Computed values

## Ga2SnSi3O11 (P1)
DD-r2SCANH results
computed energy gap: 6.57 eV

## BaAlGaSe₄ (Ama2)
HSE06 results
computed energy gap: 3.38 eV

## CdLaYAl (F4̄3m), keeping the MgLaYAl lattice
HSE06 results
computed energy gap: 0.00 eV

## KTlS₅ (Cm)
SCAN results
computed energy gap: 1.62 eV

## BaSrHf₂O₆ (R3)
DD-r2SCANH results
computed energy gap: 7.30 eV

## GeZr₂S₃Se₃ (P3m1), under biaxial strain of -0.75% in the (101̄0) plane
vdW-DF-cx results
computed energy gap: 0.00 eV

## Zr₂TiHfN₄ (I4/mmm)
rev-vdW-DF2 results
computed energy gap: 0.00 eV

## HfZr₃C₂N₂ (Pmmm)
r2SCAN+SOC results
computed energy gap: 0.00 eV

## Sc₂O₂S (P3̄m1), uniaxial strain ∥ [0001]: -1.5%
HSE06 results
computed energy gap: 3.37 eV

## Sc₂GeSe (R3̄m), +1.12% shear deformation between [0001] and [11̄00]
OFR2 results
computed energy gap: 0.00 eV

## PtAg₂Cu₃ (P2/m), keeping the NiAg₂Cu₃ lattice
TM results
computed energy gap: 0.00 eV

## Cd₂Ni₃Si (R3̄m), keeping the Mg₂Ni₃Si lattice
HSE06 results
computed energy gap: 0.00 eV

## TaNbCS₂ (C2/m), keeping the TaNbCSe₂ lattice
HSE06+D3(BJ) results
computed energy gap: 0.00 eV

## scheelite-type LuVO₄ (I4₁/a), at 10 gigapascals
HSE06 results
computed energy gap: 4.37 eV
expt.: LuVO4 (I41/amd) at ambient pressure: band gap 3.8 eV (single crystal)

## Cs₄BiAsSb₄ (Fmm2), keeping the Fr₄BiAsSb₄ lattice
TPSSh results
computed energy gap: 0.81 eV

## Ga₄SiO₄ (I4̄)
DD-PBE0+SOC results
computed energy gap: 2.43 eV

## SrCa2Te3 (Immm)
HSE06 results
computed energy gap: 2.38 eV

## NiO (Fm-3m)
HSE06 results
remark: not the ground state
computed energy gap: 3.00 eV
expt.: band gap 3.6 eV

## SrSnO₂ (Pmmn)
HSE06 results
computed energy gap: 1.81 eV

## Cs₃RbAs₄H₄ (P1), at 2 gigapascals
TASK results
computed energy gap: 1.62 eV

## AlBP2 (R3m), +2% uniaxial strain along [0001]
r2SCANh results
computed energy gap: 1.17 eV

## CdMgSSe (R3m), +1.5% biaxial strain in the (0001) plane
r2SCAN+rVV10+SOC results
computed energy gap: 1.58 eV

## NaLi₂BiBr₆ (R3̄), under biaxial strain of +0.75% in the (0001) plane
TASK results
computed energy gap: 4.63 eV

## MgCdO₂ (R3̄m)
HSE06 results
computed energy gap: 2.71 eV